DFT results

Q: What does ωB97M-V/SMD//B3LYP-D4 give for the second transition state in the aqueous cleavage of the Si-H bond of Si(SiH3)3-H (a cluster model of silicon) by water (4 further explicit waters, in pure water, associative path; at this point: Si-H breaks and 2 H transfers)?
A: The Wiberg index of the scissile Si–H bond to the leaving group is 0.49, the intrinsic atomic orbital partial charge on the central silicon atom is 0.35 e and the net atomic charge of the leaving H from IAO population analysis is -0.32 e.

Task: estimate the ωB97M-V/SMD//B3LYP-D4 result for the first transition state in the aqueous oxidation of the Si-H bond of SiH(SiH3)2-H (a cluster model of silicon) by HO2⁻ (4 further explicit waters, etchant at 1 mol/L, multistep oxidation; at this point: Si-O forms).
Answer: Wiberg index of the scissile Si–H bond to the leaving group 0.94, intrinsic atomic orbital partial charge on the central silicon atom 0.29 e, net atomic charge of the leaving H from IAO population analysis -0.14 e and forming-bond Si–O Wiberg index 0.17

Task: estimate the ωB97M-V/SMD//B3LYP-D4 result for the second transition state in the aqueous oxidation of the Si-H bond of SiH2(GeH3)-H (a cluster model of SiGe) by H2O2 with NH3 (3 further explicit waters, etchant at 1 mol/L, its parts already together, multistep oxidation; at this point: H-O forms, Si-H breaks and O-O breaks).
Answer: Wiberg index of the scissile Si–H bond to the leaving group 0.54, intrinsic atomic orbital partial charge on the central silicon atom 0.69 e and net atomic charge of the leaving H from IAO population analysis -0.19 e

Task: estimate the ωB97M-V/SMD//B3LYP-D4 result for the first transition state in the aqueous oxidation of the Si-H bond of Si(OH)3-H by H2O2 with HCl (3 further explicit waters, etchant at 1 mol/L, its parts already together, multistep oxidation; at this point: Si-O forms and 2 H transfers).
Answer: Wiberg index of the scissile Si–H bond to the leaving group 0.84, intrinsic atomic orbital partial charge on the central silicon atom 1.63 e, net atomic charge of the leaving H from IAO population analysis -0.22 e and forming-bond Si–O Wiberg index 0.45

Task: estimate the ωB97M-V/SMD//B3LYP-D4 result for the second intermediate in the aqueous cleavage of the Si-H bond of SiH(NH2)2-H (a cluster model of hydrogen-rich nitride or polysilazane) by HF (3 further explicit waters, etchant at 1 mol/L, associative path; at this point: adduct).
Answer: Wiberg index of the scissile Si–H bond to the leaving group 0.76, intrinsic atomic orbital partial charge on the central silicon atom 1.34 e and net atomic charge of the leaving H from IAO population analysis -0.30 e

Task: estimate the ωB97M-V/SMD//B3LYP-D4 result for the first intermediate in the aqueous cleavage of the Si-H bond of SiH(GeH3)(OH)-H (a cluster model of SiGe) by F⁻ (3 further explicit waters, etchant at 1 mol/L, associative path; at this point: adduct).
Answer: Wiberg index of the scissile Si–H bond to the leaving group 0.90, intrinsic atomic orbital partial charge on the central silicon atom 0.96 e, net atomic charge of the leaving H from IAO population analysis -0.20 e and Wiberg bond order of the new Si–F bond 0.36

Task: estimate the ωB97M-V/SMD//B3LYP-D4 result for the intermediate in the aqueous cleavage of the Si-H bond of Si(OSiH3)2(SiH3)-H (a cluster model of silicon's native oxide) by HF with H3O⁺ (3 further explicit waters, etchant at 1 mol/L, its parts already together, associative path; at this point: adduct).
Answer: Wiberg index of the scissile Si–H bond to the leaving group 0.85, intrinsic atomic orbital partial charge on the central silicon atom 1.25 e, net atomic charge of the leaving H from IAO population analysis -0.20 e and Wiberg bond order of the new Si–F bond 0.45

Q: What does ωB97M-V/SMD//B3LYP-D4 give for the intermediate in the aqueous cleavage of the Si-H bond of Si(SiH3)(SnH3)(OH)-H (a cluster model of SiGeSn) by F⁻ (3 further explicit waters, etchant at 1 mol/L, associative path; at this point: adduct)?
A: The Wiberg index of the scissile Si–H bond to the leaving group is 0.77, the intrinsic atomic orbital partial charge on the central silicon atom is 0.80 e, the net atomic charge of the leaving H from IAO population analysis is -0.28 e and the Wiberg bond order of the new Si–F bond is 0.36.

Task: estimate the ωB97M-V/SMD//B3LYP-D4 result for the first transition state in the aqueous oxidation of the Si-H bond of SiH2(OH)-H by HO2⁻ (3 further explicit waters, etchant at 1 mol/L, multistep oxidation; at this point: Si-O forms).
Answer: Wiberg index of the scissile Si–H bond to the leaving group 0.88, intrinsic atomic orbital partial charge on the central silicon atom 1.02 e, net atomic charge of the leaving H from IAO population analysis -0.21 e and forming-bond Si–O Wiberg index 0.15

Task: estimate the ωB97M-V/SMD//B3LYP-D4 result for the third transition state in the aqueous oxidation of the Si-H bond of SiH(SiH3)(OH)-H (a cluster model of silicon) by peracetic acid (3 further explicit waters, etchant at 1 mol/L, multistep oxidation; at this point: H-O forms, Si-H breaks, O-O breaks and 3 H transfers).
Answer: Wiberg index of the scissile Si–H bond to the leaving group 0.59, intrinsic atomic orbital partial charge on the central silicon atom 0.95 e and net atomic charge of the leaving H from IAO population analysis -0.17 e